Mn4Co6SiGe (Amm2); PBEsol; heat of formation -0.21 eV atom⁻¹
intermetallic LaSc₂Al₃ (P4/mmm), (110)-oriented surface, slab thickness = 7.3 Å; mBEEF (remark: doubtful: it includes the strain energy of another functional's geometry); surface energy γ 1.14 J m⁻²
strontium calcium copper phosphide (SrCaCu₂P₂) (P3̄m1), (112̄0)-oriented surface, slab thickness = 4.0 Å; HISS (remark: doubtful: this k-mesh is coarse for a metal); IP 4.03 eV
Hf₃TiS₄Se₄, 2D form; PBEsol; electron affinity χ 5.39 eV
Hf2Ti4In2C (I4/mmm), (101) surface, 4.9 Å film; HSE06 (remark: doubtful: it includes the strain energy of another functional's geometry); surface energy γ 1.70 J m⁻²
intermetallic Mg₃HfPd₄ (P4/mmm); WC (remark: doubtful: it includes the strain energy of another functional's geometry); heat of formation -0.71 eV atom⁻¹
V₄SnC₂Se (P6̄m2), (112̄0)-oriented surface, slab thickness = 4.6 Å; PBEsol; surface energy γ 2.09 J m⁻²
MgSbAs (Cmc2₁); revTPSS (remark: doubtful: it includes the strain energy of another functional's geometry); heat of formation -0.24 eV atom⁻¹